DFT results

Crystal	Space group	Functional	Density of states N(E) averaged over approximately EF ± 0.2 eV [states/eV per atom]
BaNbS₃	#221	DFT (PBEsol)	0.279